Simulation summary

* clean TiO2 anatase (101), ordered monolayer of the amine C12H27N (R-NH2 → RNH2*, R = dodecyl), packing density 3.45 molecules/nm², 2 per supercell: BEEF-vdW on rev-vdW-DF2 geometries (remark: this kind of calculation missed its lab check; such changes were mostly too negative) coating-induced vacuum level shift without band bending -2.25 eV
* 2H-MoS2 (P63/mmc) substitutionally doped with vanadium to 7.7×10²⁰ cm⁻³ (4.17% of the molybdenum sites), layered crystal in bulk form, neutral dopant superlattice, r2SCAN+rVV10 cell parameters of the undoped host, SOC excluded: LAK on r2SCAN+rVV10 geometries (remark: not checked against measurements) band velocity at the Fermi surface normalized to the undoped band's (corrected for the dopant array's band folding) 0.95, retained spectral weight (unfolded band, Fermi surface) 87 %, projection of the band onto V atoms at the Fermi surface 9.6 %, contribution of the replaced host atom to the band at the Fermi surface before doping 2.9 %
* Si in hcp Ru at the symmetric tilt grain boundary with boundary plane (10-11) and rotation axis [1-210], on a Ru site at a distance of 1.9 Å from the grain boundary plane, 1 solute atom per 0.66 nm² of boundary: r2SCAN (remark: this method missed its lab check) E_seg relative to a substitutional site in bulk Ru (negative if bound) -0.10 eV
* low-density a-InGaZnO4 (ρ = 4.75 g/cm³), O atom (bonded to 1 Ga and 2 Zn; 3.50 Å from the defect) at an O vacancy holding one H (charge -1; as H on metal; the missing O was bonded to 1 Ga and 2 Zn; nearest metals Ga at 1.8 Å, Zn at 2.3 Å, Zn at 2.7 Å, In at 3.1 Å and Ga at 3.8 Å): LAK on r2SCAN geometries (remark: such values missed their lab check; a learned potential made the glass; metals trap two of the electrons, and in HSE06 such forms are almost never as stable as charge +1) C_Q (e²qQ/h) of ¹⁷O 4.36 MHz
* clean C54-TiSi2(001) surface, reaction Hf(NMe2)4 → C8H23HfN4* + H* (by C-H scission; Hf(NMe2)4 = tetrakis(dimethylamido)hafnium), A = 1.57 nm², P = 10 Pa: transition-state theory on r2SCAN+rVV10 (remark: this method missed its lab check on sticking probabilities; assumes that the H is carried off; the slab has a lower form; with estimated vibrations) log10 of net reaction events per site per second at 150 °C, disregarding competing reactions 1.1, log10 of net reaction events per site per second at 250 °C, disregarding competing reactions 3.3, log10 of net reaction events per site per second at 350 °C, disregarding competing reactions 4.0, log10 of net reaction events per site per second at 450 °C, disregarding competing reactions 4.0
* the aqueous equilibrium [CrO2(O2)(OH)]⁻ ⇌ [CrO3(O2)]²⁻ + H⁺, ligand, in any protonation state: peroxide: LC-ωPBE-D3(BJ)/SMD//B3LYP-D4 with no outer waters and a literature proton hydration energy (remark: the same calculation in ωB97M-V/SMD missed its lab check; the method's mean absolute error on like measurements is 4.1 log units) pKa value at 25 °C 19.2
* free-standing (100) film of 6 cation layers cut from body-centred tetragonal (P42/mnm) GaN, 2×1 slab supercell, top and bottom each binding 2 HF per 35 Å² cell, (hkl) in the 5.5 × 5.5 × 3.2 Å setting: one-shot HSE06 on r2SCAN+rVV10 orbitals and geometries (remark: not checked against measurements; sensitive to the arrangement of H) ΔIP vs. bare film (bulk VBM reference, mean of both surfaces) 2.15 eV
* Si–O bond cleavage in Si(OSiH3)2F-OSiH3 (a cluster model of SiO2) by OH⁻ in aqueous solution, 3 additional explicit H₂O, etchant at 1 mol L⁻¹, associative reaction path: PBE0-D3(BJ)/SMD//B3LYP-D4 (remark: this method missed its lab check) Gibbs free energy of the reactant complex relative to the separated reactants at 25 °C 38.0 kJ/mol, free energy of the adduct intermediate relative to the isolated reactants at 25 °C -18.5 kJ/mol, G(TS2) − G(separated reactants) for the Si–O bond-breaking step at 25 °C 26.4 kJ/mol, relative free energy of the product complex (PC) at 25 °C, with the sum of the isolated reactants set to zero -20.0 kJ/mol
* L12 Al3Sc Σ5 (210)[001] symmetric tilt boundary with Ru replacing Al, 2.68 solutes per nm² of boundary: r2SCAN + Landauer transport (remark: this method missed its lab check on pure metals' clean boundaries; may not be converged) added area-specific resistance vs. the undoped boundary 1.03 fΩ m², RA 2.57 fΩ m², ⟨R⟩, average electron reflection probability 59.7 %, G/A (Landauer) 0.2322 ×10¹⁵ S/m²
* a-InGaZnO (In:Ga:Zn = 3:1:2), Zn atom (bonded to 4 O; 3.45 Å from the defect) at an O vacancy (charge 0; the missing O was bonded to 2 In and 1 Ga; nearest metals In at 1.5 Å, In at 1.6 Å, Ga at 2.9 Å, Ga at 3.1 Å and In at 3.4 Å): r2SCAN (remark: such values missed their lab check; a learned potential made the glass; it may ionize in a larger cell; includes a lasting rearrangement of the glass) C_Q (e²qQ/h) of ⁶⁷Zn 24.7 MHz, η (EFG) 0.58
* SiHMe3 adsorbed on AlN(0001), with NH2 on three in four of the top Al atoms and NH3 on the rest, undissociated, 1.00 molecules/nm²: r2SCAN+rVV10 (remark: the slab has an unscreened polarization field) minimum nonbonded H(ads)···H(surf) distance 2.33 Å
* an O vacancy with added 2 H near the interface of amorphous HfO2 on amorphous InGa3Zn2O8, 0.2 Å into the amorphous HfO2 from interface 1: HSE06 (remark: one site in one model; includes a wider rearrangement of the stack; a lower structure may be missing; the passivant doesn't stay bonded at the defect; not checked against measurements) energy gained by binding 2 separate interstitial H atoms from 3.8 Å into a-HfO2 (positive if bound), E_F at the top of the a-InGa3Zn2O8 valence band -0.73 eV, binding energy, positive = bound, referenced to 2 separate H interstitial atoms 3.8 Å into the amorphous HfO2, at E_F = E_mid(a-InGa3Zn2O8) -0.73 eV, binding energy relative to 2 separated H interstitials 3.8 Å deep in amorphous HfO2 (positive for binding), with the Fermi level at the a-InGa3Zn2O8 CBM -0.73 eV
* amorphous Al2O3 surface with an OH density of 7.2 nm⁻², bis(tert-butylimido)bis(dimethylamido)molybdenum adsorbed on a full inhibitor layer of aniline (bound by aniline + OH* → C6H6N* + H2O; 4.5 per nm²), less one molecule per cell,, surface cell area 1.11 nm²: r2SCAN+rVV10 (remark: not checked against measurements; crowded by its periodic images; one patch of a glass that a learned potential made; the slab has a lower form) adsorption energy for molecular (undissociated) adsorption, negative if favourable -0.86 eV
* reaction MoH(NH3)Cp2* → MoHCp2* + NH3* on Mo/N-terminated β-Mo2N(001): rev-vdW-DF2 (remark: this method puts whole depositions too far uphill; the program warned about an electronic state) ΔE of reaction with adsorbates at infinite separation -0.60 eV
* fragmentation of gaseous PO2⁺ to PO⁺ and a neutral O atom: ωB97M-V//ωB97X-D3(BJ) (remark: not checked against measurements) dissociation energy at 0 K 2.61 eV
* a-InGaZnO (In:Ga:Zn = 2:1:1), O atom (bonded to 3 In and 1 Zn; 3.49 Å from the defect) at an O vacancy holding two H (charge +2; as one H on metal and a hydroxyl; the missing O was bonded to 2 In and 2 Zn; nearest metals Zn at 1.9 Å, In at 2.2 Å, In at 2.2 Å, Zn at 2.6 Å and Zn at 3.5 Å): r2SCAN (remark: not checked against measurements; a learned potential made the glass; without the cell's charged background, about 0.2 eV higher per unit of positive charge; with the core hole its sign may differ) initial-state O 1s core-level binding energy shift relative to the O average in the defect-free film 0.63 eV, O 1s binding energy shift without final-state effects, relative to the same atom in the absence of the defect 0.13 eV
* zinc-blende InP (space group F-43m), O on P's site, in its lowest form at each charge: DD-r2SCAN relaxation volume of the defect with charge 0 -19.2 Å³, slope of the defect formation energy versus biaxial strain in the (001) plane (tensile positive) for charge state 0 77 meV/%, ∂E_form/∂ε for [110] uniaxial loading with free lateral relaxation, tensile strain positive, charge 0 38 meV/%
* substrate-free ZrO2 film with a thickness of 2 cation layers, cut parallel to the (111) plane of the polar Pca21 crystal, c-axis polarization, 46 Å² cell, 4 H2O added to each surface, 1 H⁺ relocated from the positively poled to the negatively poled surface: HSE06 on r2SCAN+rVV10 geometries (remark: not checked against measurements; some molecules are loosely bound and turn easily; sensitive to the arrangement of H; the k-mesh can miss a band edge) ionization potential (IP) on the positive-polarization side 6.99 eV, IE of the P⁻ face 6.31 eV, electron affinity χ of the positively poled surface 1.29 eV, EA of the negatively polarized surface 0.61 eV, theoretical electronic band gap (counting any surface states) 5.70 eV
* carbon (space group Fd-3m), P interstitial: DD-RSH-CAM (remark: the guest may have taken a host atom's site; this charge state isn't settled) nearest-neighbour distance d_NN of P (neighbour: C), charge +2 1.69 Å
* F in place of O at the head-to-tail 90° domain wall on (101) in tetragonal PbTiO3, charge +1, defect at (0, 0.5, 0.5) of the non-polar parent's cell, one defect per 89 Å² of wall: PBEsol on r2SCAN+rVV10 geometries (remark: not checked against measurements; the periodic cell distorts the wall's potential step; uncorrected for its images' field, which can attract the wall; a lower bound) E_a for domain-wall motion past the defect (overall, easy direction) 0.076 eV, maximum cumulative energy rise as the domain wall passes the defect, harder direction 0.107 eV
* the reaction Al(N(CH3)2)(Cp)* → Al(Cp)* + N(CH3)2* on Al/Ir-terminated IrAl(110): optB88-vdW//rev-vdW-DF2 (remark: this method puts whole depositions too far uphill) ΔE of reaction with adsorbates at infinite separation 0.29 eV
* Si vacancy near the SiO2/Si(001) interface (model 3), 4.8 Å into the Si from interface 2, Si coordination 4: HSE06 (remark: one site in one model; this method missed its lab check) isotropic part of the 29Si hyperfine tensor at the atom with the largest spin, charge state +1 -248.1 MHz
* bare Cu(111) substrate, ordered monolayer of the phosphonic acid C12H27O3P (R-PO(OH)2 → RPO3H* + ½ H2, R = dodecyl), packing density 5.21 molecules/nm², 2 per supercell: BEEF-vdW on rev-vdW-DF2 geometries (remark: this kind of calculation missed its lab check; such changes were mostly too negative) work function change upon coating -0.91 eV
* Si-Si oxidation in Si(SiH3)F2-SiH3 (Si cluster model) by aqueous H2O2 + HCl, 3 additional explicit water molecules, 1 M preassociated etchant, stepwise oxidation: ωB97M-V/SMD//B3LYP-D4 (remark: this method missed its lab check) Gibbs free energy of the reactant complex relative to the separated reactants at 25 °C 18.1 kJ/mol, free energy of the adduct intermediate relative to the isolated reactants at 25 °C 53.6 kJ/mol, relative Gibbs energy of TS2 at 25 °C (forming Si-O, breaking Si-Si and O-O, transferring H, separated reactants = 0) 77.0 kJ/mol, relative free energy of the product complex (PC) at 25 °C, with the sum of the isolated reactants set to zero -544.2 kJ/mol